Calculated properties

SiCl₂I₂_ads → SiCl₂I_ads + I_ads step on the Ru/Si-terminated surface of CsCl-type RuSi(110)
functional: rev-vdW-DF2
remark: it probably has a faster way to split
Si-I distance in the transition state (breaking bond): 3.06 Å
magnitude of the transition state's imaginary frequency (rigid slab): 26 cm-1
net Bader charge on the adsorbate in the transition state: -0.34 e
zero-point correction to the forward barrier: -0.03 eV

Br-doped 2H-MoSe₂ (P63/mmc, 6.25% of Se sites substituted, 2.0×10²¹ cm⁻³), neutral dopants periodically arranged in the layered bulk, cell fixed to the undoped r2SCAN+rVV10 one, spin-orbit interaction omitted
functional: r²SCAN on r²SCAN+rVV10 geometries
remark: not checked against measurements
shift of the valence band edge on doping (aligned at the host's cores): -0.058 eV
spectral weight kept by the valence band edge: 97 %
share of the valence band edge on Br: 0.4 %
spin splitting of the valence band edge (minority minus majority): 0.062 eV
shift of the conduction band edge on doping (aligned at the host's cores): -0.168 eV
spectral weight kept by the conduction band edge: 78 %

alpha-quartz SiO2 [P3221], C on O's site next to C on O's site, charge +1, spin 1/2, about C1 symmetry, nucleus: C with 1 C at 1.30 Å and 2 Si at 1.87 Å, part of the defect and with the most spin
functional: PBEsol on HSE06 geometries
remark: this charge is never the stable one
isotropic ¹³C hyperfine coupling a: 1.48 MHz
axial ¹³C hyperfine coupling b (A∥ = a + 2b): 31.5 MHz
net spin on the atom (in its Voronoi cell): 0.315 electrons

monoclinic HfO2 [P21/c], Br on O's site, on the O site with 3 Hf neighbours at a mean 2.08 Å, net spin 1 μB at charge +2 and 0 μB at charge +1
functional: HISS
remark: it has rearranged away from the named sites; one charge is never the lowest (negative U); the host also self-traps holes; such values missed their lab check
vertical photoionization energy (hole release from charge +2): 2.63 eV

thermal ALD of TaSi2 on Si-terminated TaSi2(10-12) from TaCp(CO)4, then SiCl4, then H2, doses: 10 Pa for 2 s then 100 Pa for 10 s then 100 Pa for 10 s, with 5 s purges
functional: a mean-field microkinetic model on RPBE//rev-vdW-DF2 (worse than guessing on published processes)
remark: this model missed its lab check; the model has no sink for the precursor's carbon, so any that stays limits growth; saturation is unsure, as dense layers rebuild the surface; no growth of TaSi2; that may be false, as this functional puts deposition too far uphill
net Si growth per cycle (400 °C): 0.00 atoms/nm²
net Ta growth per cycle (400 °C): 0.00 atoms/nm²

amorphous Si3N4 with 4.3 NH2 and 4.3 NH per nm², carrying the product of Mo(cht)(CO)3 → Mo(cht)(CO)2* + CO, reaction Mo(cht)(CO)2* + H2 → MoH(cht)(CO)2* + H* (with that H on an atom that held the fragment), 1.16 nm² cell
functional: ωB97M-V//r²SCAN+rVV10
remark: not checked against measurements; a lower path may exist; its edge-sharing tetrahedra may be unusually reactive; one patch of a glass that a learned potential made; the reference surface relaxed to a lower form; the slab has a lower form
transition-state energy (relative to the separated reactants): 0.91 eV

gas-phase reaction Mo(OiPr)6 + NH3 → Mo(NH2)(OiPr)5 + iPrOH
functional: transition-state theory on ωB97M-V//PBE0-D3(BJ)
remark: not checked against measurements; the barrier from the reactants' complex may be much higher
log10 of the rate per molecule in s⁻¹ under 100 Pa of the co-reactant (200 °C): -9.8
log10 of the rate per molecule in s⁻¹ under 100 Pa of the co-reactant (300 °C): -7.9
log10 of the rate per molecule in s⁻¹ under 100 Pa of the co-reactant (400 °C): -6.5

polar orthorhombic (Pca21) HfO2 with uncompensated vacancies on 1.56% of the O sites, (111) film at +2% biaxial strain, Hf32O63 cell
functional: DFT-LDA
remark: not checked against measurements
lattice constant a: 5.225 Å
lattice constant b: 5.019 Å
lattice constant c: 5.022 Å